{"formula": "CaRhIn", "sg": "Pnma", "xc": "DFT (r2SCAN)", "heat of formation [eV per atom]": -0.61}
{"formula": "V5Si2B", "sg": "I4/mcm", "xc": "DFT (r2SCAN)", "heat of formation [eV per atom]": -0.63}
{"formula": "BaInSnH", "sg": "P3m1", "xc": "hybrid DFT (HSE06)", "heat of formation [eV per atom]": -0.54}
{"formula": "CaAl2Ge2O8", "sg": "P-3", "xc": "hybrid DFT (HSE06)", "heat of formation [eV per atom]": -2.54}
{"formula": "CuInSnSe4", "sg": "I-4", "xc": "r2SCAN+rVV10", "heat of formation [eV per atom]": -0.48}
{"formula": "Sr3Bi2Te2S4", "sg": "R-3m", "xc": "vdW-DF-cx", "heat of formation [eV per atom]": -1.37}
{"formula": "MgNb2O4", "sg": "Pbcm", "xc": "hybrid DFT (HSE06)", "heat of formation [eV per atom]": -2.59}
{"formula": "HfRe2", "sg": "P63/mmc", "xc": "DFT (r2SCAN)", "heat of formation [eV per atom]": -0.45}
{"formula": "NbV3O8", "sg": "Cm", "xc": "hybrid DFT (HSE06)", "heat of formation [eV per atom]": -2.68}
{"formula": "Mg7MnMo16O32", "sg": "I-42m", "xc": "r2SCAN+U", "heat of formation [eV per atom]": -2.22}
{"formula": "Y2Co2Ga", "sg": "Immm", "case": "no spin", "xc": "DFT (r2SCAN)", "heat of formation [eV per atom]": -0.26}
{"formula": "tricalcium aluminate", "sg": "R-3", "experiment": "Ca3Al2O6 (cubic, Pa-3): formation enthalpy = -3589.5 kJ/mol (298 K)", "xc": "hybrid DFT (HSE06)", "heat of formation [eV per atom]": -3.07}
{"formula": "VMnP2", "sg": "Pmc21", "xc": "DFT (r2SCAN)", "heat of formation [eV per atom]": -0.71}
{"formula": "ZnSe", "sg": "P63mc", "experiment": "ZnSe (F-43m): formation enthalpy = -0.8457 eV/atom (298 K)", "xc": "r2SCAN+rVV10", "heat of formation [eV per atom]": -0.83}
{"formula": "BaCd2O3", "sg": "Pmmn", "xc": "DFT (r2SCAN)", "heat of formation [eV per atom]": -1.77}
{"formula": "Sr7Cu16ZnO24", "sg": "Cm", "xc": "r2SCANh", "heat of formation [eV per atom]": -1.47}